* amorphous SiO2 surface with an OH density of 4.1 nm⁻², tetrakis(ethylmethylamido)hafnium adsorbed on a full inhibitor layer of acetic acid (bound by AcOH + OH* → C2H3O2* + H2O; 3.4 per nm²), simulation cell cross-section 1.45 nm²: transition-state theory on optB88-vdW//r2SCAN+rVV10 (remark: not checked against measurements; one patch of a glass that a learned potential made; the slab has a lower form; with estimated vibrations) log10 of the molecular desorption rate constant in s⁻¹ at 150 °C 10.6
* bare TiN(100), bis(cyclopentadienyl)dihydridomolybdenum adsorbed on a full inhibitor layer of butanethiol (bound by BuSH → C4H9S* + ½ H2; 5.6 per nm²), less one molecule per cell,, 1.78 nm² cell: transition-state theory on r2SCAN+rVV10 (remark: not checked against measurements; the reference layer relaxed to a lower form; with estimated vibrations) log10 of the molecular desorption rate constant in s⁻¹ at 150 °C 12.3
* amorphous Si3N4 with 4.3 NH2 and 4.3 NH per nm², carrying the product of Ru(tmm)(CO)3 → Ru(tmm)(CO)2* + CO, H2 adsorbed, 1.16 nm² cell: transition-state theory on HSE06-D3(BJ)//r2SCAN+rVV10 (remark: not checked against measurements; one patch of a glass that a learned potential made; the slab has a lower form) log10 of the molecular desorption rate constant in s⁻¹ at 150 °C 12.9, log10 of the molecular desorption rate constant in s⁻¹ at 250 °C 12.9, log10 of the molecular desorption rate constant in s⁻¹ at 350 °C 13.0, log10 of the molecular desorption rate constant in s⁻¹ at 450 °C 12.9
* H-passivated Si(110) with a single H bonded to every outermost Si atom, B2H6 adsorbed, simulation cell cross-section 1.25 nm²: transition-state theory on HSE06-D3(BJ)//r2SCAN+rVV10 (remark: not checked against measurements) log10 of the molecular desorption rate constant in s⁻¹ at 150 °C 12.8
* bare C54 TiSi2(001) surface, tricarbonyl(trimethylenemethane)ruthenium adsorbed on a full inhibitor layer of 3-hexyne (bound by hexyne → C6H9* + H*; 2.6 per nm²), simulation cell cross-section 1.57 nm²: transition-state theory on optB88-vdW//r2SCAN+rVV10 (remark: not checked against measurements; the slab has a lower form; with estimated vibrations) log10 of the molecular desorption rate constant in s⁻¹ at 150 °C 11.2, log10 of the molecular desorption rate constant in s⁻¹ at 250 °C 12.5
* bare tungsten(110), bis(cyclopentadienyl)dimethylhafnium adsorbed on a full inhibitor layer of acetic acid (bound by AcOH → C2H3O2* + ½ H2; 7.4 per nm²), simulation cell cross-section 1.48 nm²: transition-state theory on optB88-vdW//r2SCAN+rVV10 (remark: not checked against measurements; with estimated vibrations) log10 of the molecular desorption rate constant in s⁻¹ at 150 °C 11.6, log10 of the molecular desorption rate constant in s⁻¹ at 250 °C 12.8
* bare copper(111), bis(ethylcyclopentadienyl)ruthenium adsorbed on a full inhibitor layer of benzenethiol (bound by PhSH → C6H5S* + ½ H2; 5.4 per nm²), simulation cell cross-section 1.48 nm²: transition-state theory on optB88-vdW//r2SCAN+rVV10 (remark: not checked against measurements; with estimated vibrations) log10 of the molecular desorption rate constant in s⁻¹ at 150 °C 9.8, log10 of the molecular desorption rate constant in s⁻¹ at 250 °C 11.4, log10 of the molecular desorption rate constant in s⁻¹ at 350 °C 12.5
* amorphous Al2O3 surface with an OH density of 7.2 nm⁻², full inhibitor layer of octylphosphonic acid (bound by OctPO3H2 → OctPO3H2*), surface cell area 1.11 nm², 4.5 molecules nm⁻²: transition-state theory on HSE06-D3(BJ)//r2SCAN+rVV10 (remark: r2SCAN+rVV10 missed its lab check on layers' densities and losses; one patch of a glass that a learned potential made; some protons have moved; the slab has a lower form) log10 of the molecular desorption rate constant in s⁻¹ at 150 °C 0.3, log10 of the molecular desorption rate constant in s⁻¹ at 250 °C 4.6, log10 of the molecular desorption rate constant in s⁻¹ at 350 °C 7.5, log10 of the molecular desorption rate constant in s⁻¹ at 450 °C 9.6
* bare ruthenium(0001), bis(ethylcyclopentadienyl)ruthenium adsorbed on a full inhibitor layer of 2,2,6,6-tetramethyl-3,5-heptanedione (enol) (bound by Hthd → C11H19O2* + ½ H2; 1.9 per nm²), simulation cell cross-section 1.57 nm²: transition-state theory on r2SCAN+rVV10 (remark: not checked against measurements; with estimated vibrations) log10 of the molecular desorption rate constant in s⁻¹ at 150 °C 11.8
* native oxide of molybdenum, modeled as amorphous MoO3 with 4.1 OH per nm², tricarbonyl(trimethylenemethane)ruthenium adsorbed on a full inhibitor layer of 3-hexyne (bound by hexyne + H* → C6H11*; 2.7 per nm²), simulation cell cross-section 1.46 nm²: transition-state theory on HSE06-D3(BJ)//r2SCAN+rVV10 (remark: not checked against measurements; one patch of a glass that a learned potential made; with estimated vibrations) log10 of the molecular desorption rate constant in s⁻¹ at 150 °C 12.3
* bare molybdenum(110), tetrakis(dimethylamido)hafnium adsorbed on a full inhibitor layer of ethanol (bound by EtOH → C2H5O* + ½ H2; 5.9 per nm²), less one molecule per cell,, simulation cell cross-section 1.54 nm²: transition-state theory on r2SCAN+rVV10 (remark: not checked against measurements; the reference layer relaxed to a lower form; with estimated vibrations) log10 of the molecular desorption rate constant in s⁻¹ at 150 °C 12.6
* Cu2O(100) with bridging OH at an areal density of 5.6/nm², standing in for copper's native oxide, bis(ethylcyclopentadienyl)ruthenium adsorbed on a full inhibitor layer of butylphosphonic acid (bound by BuPO3H2 + OH* → PC4H10O3* + H2O; 5.6 per nm²), less one molecule per cell,, simulation cell cross-section 1.43 nm²: transition-state theory on rev-vdW-DF2//r2SCAN+rVV10 (remark: not checked against measurements; the reference layer relaxed to a lower form; with estimated vibrations) log10 of the molecular desorption rate constant in s⁻¹ at 150 °C 12.0
* amorphous InGaZnO4 with 6.9 OH per nm², tricarbonyl(trimethylenemethane)ruthenium adsorbed on a full inhibitor layer of butanethiol (bound by BuSH + OH* → C4H9S* + H2O; 5.2 per nm²), 1.16 nm² cell: transition-state theory on optB88-vdW//r2SCAN+rVV10 (remark: not checked against measurements; one patch of a glass that a learned potential made; the slab has a lower form; with estimated vibrations) log10 of the molecular desorption rate constant in s⁻¹ at 150 °C 10.0, log10 of the molecular desorption rate constant in s⁻¹ at 250 °C 11.5, log10 of the molecular desorption rate constant in s⁻¹ at 350 °C 12.5
* amorphous HfO2 surface with an OH density of 6.7 nm⁻², tetrakis(tert-butoxo)hafnium adsorbed on a full inhibitor layer of ethanol (bound by EtOH + OH* → C2H5O* + H2O; 5.9 per nm²), simulation cell cross-section 1.19 nm²: transition-state theory on rev-vdW-DF2//r2SCAN+rVV10 (remark: not checked against measurements; crowded by its periodic images; one patch of a glass that a learned potential made; with estimated vibrations) log10 of the molecular desorption rate constant in s⁻¹ at 150 °C 11.2
* hydroxylated monoclinic ZrO2(-111) facet bearing 4.5 bridging OH groups per square nanometer, tricarbonyl(trimethylenemethane)ruthenium adsorbed on a full inhibitor layer of acetylacetone (enol) (bound by Hacac + OH* → C5H7O2* + H2O; 3.0 per nm²), simulation cell cross-section 1.33 nm²: transition-state theory on ωB97M-V//r2SCAN+rVV10 (remark: not checked against measurements; with estimated vibrations) log10 of the molecular desorption rate constant in s⁻¹ at 150 °C 12.7